Computed values

1. ordered Sc₂Se₁.₅Te₁.₅ [R3̄m], (0001) biaxial strain, ε = +0.75%: SevenNet-0+D3(BJ) (machine-learned potential) strain energy 0.603 meV/atom, mean in-plane stress σ∥ (positive = tensile) 0.500 GPa
2. Mg₄PbP₂As₂ [P4/mmm]: PET-OMat-S (machine-learned potential) average volume per atom 25.5 Å3/atom